First-principles data

Ca2Mn3O8 (space group C2/m) | hybrid DFT (HSE06) (remark: with a line 85% as strong at 495 cm⁻¹) | ν (strongest IR line, HSE06): 400 cm-1
Sc5Se4S (space group I4/m), (310) surface | DFT (r2SCAN) | E_vac − E_F: 3.06 eV
Na₂HgSiTe₄ (space group I-42m) | DFT (r2SCAN) | calculated VBM–CBM gap: 0.59 eV
(221) monoclinic Gd₂MoO₆ surface | DFT (r2SCAN) | surface energy γ: 0.89 J/m2
Li₃RuO₄ (space group P2/c) | DFT (LDA) | TD-DFT reflectivity R at λ = 58.4 nm: 16.0 % | TD-DFT reflectivity R at λ = 30.4 nm: 0.88 % | 1/α at 58.4 nm (TDDFT): 7.3 nm | 1/α at 30.4 nm (TDDFT): 19.7 nm
Sr2BeO3 (space group C2/c) | DFT (r2SCAN) | E_form: -2.90 eV/atom
La₃YO₆ (space group R-3) | DFT (r2SCAN) | ρ: 5.71 g/cm³ | signed distance to the hull of all other phases (positive above): 4 meV/atom | cohesive energy: 7.02 eV/atom
ZnIn₂SiN₄ (space group I-42m) | DFT (r2SCAN) | ρ: 6.18 g/cm³ | signed distance to the hull of all other phases (positive above): 66 meV/atom | cohesive energy: 4.23 eV/atom